{"compound": "Ir", "space_group": "Fm-3m", "system": "vacancy-assisted Co migration, on the Ir sublattice, in a pair with one Ir vacancy", "method": "optB86b-vdW on r2SCAN geometries", "remark": "not checked against measurements", "migration barrier in all three dimensions [eV]": 2.29, "highest saddle-point energy for solute jumps, relative to the most stable solute–vacancy pair [eV]": 1.50, "vacancy–solute binding energy, positive for attraction [eV]": -0.03}
{"compound": "the gas-phase dissociative ionization e⁻ + Rh(O)H → RhH + O⁺ + 2 e⁻", "method": "r2SCAN-D4//ωB97X-D3(BJ)", "remark": "not checked against measurements", "thermochemical onset at 0 K [eV]": 17.85}
{"compound": "gaseous SbI3", "method": "PBE0-D3(BJ)", "interatomic distance between the central antimony atom and the iodine atom of the ligand [angstrom]": 2.716, "partial charge on the central Sb from IAO population analysis [e]": 0.58, "central-atom Sb charge from Bader charge analysis [e]": 0.99}
{"compound": "cluster of 5 Cu atoms on α-cristobalite SiO2(101) with 4.9 surface Cl per nm²", "system": "most stable isomer lying flat on the surface", "method": "r2SCAN+rVV10", "remark": "the flat form isn't level", "minimum Cu-Cu interatomic distance in the cluster [angstrom]": 2.30, "shortest adsorbate–Cl(surface) distance [angstrom]": 2.39, "sum of the Bader charges of the cluster atoms [e]": 0.04, "Hirshfeld net spin population N↑ − N↓ of the cluster [μ_B]": 0.8, "binding energy of the cluster to the surface, relative to the free cluster in the same frozen geometry (positive if bound) [eV]": 1.05}
{"compound": "beta-Si3N4", "system": "Al-on-Si substitution, charge 0, spin 1/2, about Cs symmetry, nucleus: Si with 4 N at 1.72 to 1.74 Å, 4.31 Å from the atom with the most spin, mean of 2 alike", "method": "r2SCAN on HSE06 geometries", "remark": "the isotropic part lacks core polarization", "²⁹Si a_iso [MHz]": 1.58, "A_dip(²⁹Si) (A∥ = A_iso + 2A_dip) [MHz]": -0.13}
{"compound": "wurtzite AlN with 27.1% Sc on the cation sublattice", "system": "Al35Sc13N48 SQS (one configuration), (0001) film strained biaxially by +1%, homogeneous +P to -P or reverse switching through the layered hexagonal structure", "method": "DFT-r2SCAN", "remark": "not checked against measurements", "barrier height for polarization switching [meV per formula unit]": 216.9, "end-point energy difference of the switching path (final minus initial) at fixed dopant arrangement [meV per formula unit]": 2.9}
{"compound": "dissociation of adsorbed CO2 into adsorbed CO and O on the Ni/Si-terminated NiSi(111) surface", "method": "r2SCAN+rVV10//rev-vdW-DF2", "remark": "the same calculation in rev-vdW-DF2 missed its lab check", "reaction barrier measured from the adsorbed reactant [eV]": 0.59, "saddle-point energy with respect to the gaseous reactant [eV]": -0.48}
{"compound": "V_O near the a-ZrO2/a-Al2O3 interface", "system": "4.1 Å deep in the a-ZrO2 layer measured from interface 2, bonded to 3 Zr", "method": "DFT-HSE06", "remark": "one site in one model; shallow levels aren't counted; a lower structure may be missing", "thermodynamically stable charge state with EF at the valence band maximum of amorphous ZrO2 [e]": 2, "stable charge state at the CBM of amorphous ZrO2 [e]": 0.00}
{"compound": "oxygen adatom layer on the Al3Sc(111) surface exposing both aluminum and scandium", "system": "slab cell with a surface area of 1.16 nm²", "method": "r2SCAN+rVV10//rev-vdW-DF2", "remark": "not checked against measurements; may be far too high, as forms that rebuild the surface were set aside", "mean energy of formation per adsorbate from O2(g) at 14.6 per nm² [eV]": -4.99}
{"compound": "the reaction Mo(CH2CHCH2)Cp(CO)2* → Mo(cyclo[CCHCHCHCH])(CH2CHCH2)(CO)2* + H* on Mo(110) precovered with 1.7 CH2CHCH2 per nm²", "system": "1.75 nm² cell", "method": "RPBE//rev-vdW-DF2", "saddle-point energy with respect to the gaseous reactant [eV]": -0.29, "ETS(covered) − ETS(clean), both relative to the gas phase [eV]": 0.76}
{"compound": "am-Ga2O3", "system": "Ga atom (with a share of the trapped electrons; neighbours O at 1.88, 1.94, 2.04 and 2.07 Å; nearest metal Ga at 2.60 Å; 1.63 Å from the defect) at an O vacancy (charge 0; the missing O was bonded to 3 Ga; nearest metals Ga at 1.4 Å, Ga at 1.6 Å, Ga at 2.1 Å, Ga at 3.0 Å and Ga at 3.4 Å)", "method": "r2SCAN ΔSCF", "remark": "not checked against measurements; a learned potential made the glass", "Ga 2p BE shift vs. mean Ga BE of the defect-free film [eV]": -0.25}
{"compound": "tetragonal HfO2 in P42/nmc with Si on 6.25% of cation sites, dopants filling adjacent cation planes in sequence, normal to b of the polar phase", "system": "unstrained Hf30Si2O64 supercell", "method": "DFT (LDA)", "remark": "the same calculation in r2SCAN+rVV10 missed its lab check", "ΔE vs. Pca2_1 [meV per formula unit]": -39.5}
{"compound": "HCl adsorbed on bare θ-TaN(0001), ending in Ta", "system": "molecularly adsorbed at 1.12 per nm²", "method": "RPA@PBEsol//r2SCAN+rVV10", "remark": "not checked against measurements; the surface is metastable, as it has a lower form; at best metastable, as a reacted form is lower in r2SCAN+rVV10", "E_ads (negative for stable adsorption) [eV]": -0.18}
{"compound": "transition state in the aqueous oxidation of the Si-Si bond of SiH-Si at a corner of a ten-atom cage cut from silicon and capped with H, as on a (111) face (a cluster model of silicon) by H2O2", "system": "3 further explicit waters, etchant at 1 mol/L, one-step oxidation; at this point: 2 Si-O bonds form, Si-Si breaks and O-O breaks", "method": "ωB97M-V/SMD//B3LYP-D4", "Wiberg bond index (WBI) for the Si-Si bond to the departing group": 0.80, "q_IAO(central Si) [e]": 0.01, "charge of the departing Si atom in the intrinsic atomic orbital basis [e]": 0.47, "WBI of the forming Si–O bond": 0.11}
{"compound": "am-InGaZnO4", "system": "O atom (bonded to 1 In and 2 Zn; 2.81 Å from the defect) at an O vacancy holding one H (charge +1; as H on metal; the missing O was bonded to 3 In and 1 Ga; nearest metals In at 2.2 Å, Ga at 2.3 Å, In at 2.3 Å, In at 2.7 Å and Ga at 3.6 Å)", "method": "DFT-r2SCAN", "remark": "not checked against measurements; a learned potential made the glass; without the cell's charged background, about 0.2 eV higher per unit of positive charge; with the core hole its sign may differ", "initial-state oxygen 1s core-electron binding energy minus its mean value in the film without defects [eV]": -0.68, "O 1s binding energy shift without final-state effects, relative to the same atom in the absence of the defect [eV]": 0.04}
{"compound": "an intermediate of the gas-phase ligand exchange HfF4 + TiCl4 → HfClF3 + TiCl3F", "system": "singlet, with both the old and the new bonds", "method": "ωB97M-V//ωB97X-D3(BJ)", "remark": "not checked against measurements", "enthalpy minus the summed enthalpies of the isolated reactants, all at 298 K [kJ/mol]": -46.3}